First-principles data

ordered NaAuTe0.5Se0.5 [P4mm], pressurized to 0.5 GPa
functional: r²SCAN
theoretical electronic band gap: 0.00 eV

TiSi2O6 [C2], -1.2% uniaxial strain along [010]
functional: GGA-PBE
cell volume per atom: 15.2 Å^3/atom

ordered Sc0.5In0.25Al0.25N [C2/m], +1.5% shear deformation between [100] and [010]
functional: GGA-PBE
remark: doubtful
effective mass of electrons: 0.64 m_e

half-Heusler MgAuSn
functional: PBE+D3(BJ)
enthalpy of formation: -0.39 eV atom⁻¹

Ca3ZrSn2O9 [Cmmm]
functional: GGA-PBEsol
enthalpy of formation: -2.56 eV atom⁻¹

NbZrTi2O8 [Imm2]
functional: SevenNet-0 (machine-learned potential)
polycrystalline shear modulus in the Voigt-Reuss-Hill approximation: 76.14 GPa
E_Hill: 201.4 GPa
Hill-averaged Poisson ratio: 0.323
longitudinal wave velocity of the polycrystalline aggregate: 7.788 km s⁻¹
vt (polycrystal): 3.986 km s⁻¹
Debye temperature from elastic constants: 584.3 K

LaSc2N3 [P-3m1]
functional: PET-OMAD-S (machine-learned potential)
wavenumber of the lowest-lying optical phonon at the Brillouin zone centre (negative if imaginary): 48.68 1/cm

ordered Ba0.5Sr0.5ZrO3 [R3m]
functional: GGA-PBEsol
effective mass of electrons: 0.58 m_e